Simulation summary

We ran r²SCAN+U on Ca4Cu2Fe2O9 (space group Pmc21) and found that its net magnetic moment μ is 0.00 μB/atom.
We ran r²SCAN on Y2CoTi2N5 (space group Cm) (remark: the magnetic order is undecided) and found that its net magnetic moment μ is 0.11 μB/atom.
We ran r²SCAN+rVV10 on Hf2SnO6 (space group Pbcn) and found that its net magnetic moment μ is 0.00 μB/atom.
When DyYb (space group P-6m2) is calculated with r²SCAN (remark: 4f moments left out), the net magnetic moment μ is 0.00 μB/atom.
When NbBi2Sb (space group Cm) is calculated with r²SCAN+rVV10, the net magnetic moment μ is 0.00 μB/atom.
When Fe2MoO6 (space group Cm) is calculated with r²SCAN+U, the net magnetic moment μ is 0.00 μB/atom.
When calcite-type AlBO3 is calculated with HSE, the net magnetic moment μ is 0.00 μB/atom.
We ran r²SCAN on WMn2B2C (space group Cmmm) and found that its net magnetic moment μ is 0.00 μB/atom.